Simulation summary

Crystal, Space group, Theory, Elastic Debye temperature [K]
tetragonal Ni2CuAl, I4/mmm, MACE-MPA-0 (machine-learned potential), 453.3
Hg4Mg2SeTe5, Cm, SevenNet-l3i5 (machine-learned potential), 140.9
NaScS2, P-3m1, GGA-PBEsol, 426.2
monoclinic Li2HgSiS3Se, Cm, GGA-PBEsol, 247.7
orthorhombic Ti3ZrRu4, Pmmm, GGA-PBEsol, 463.4
tetragonal Sc2Ir, I4/mmm, GGA-PBEsol, 291.4
CsRbK2Cl4, P2/m, BEEF-vdW, 179.2
ZnCdGeSe4, I-4, PET-MAD-S 1.6 (machine-learned potential), 212.9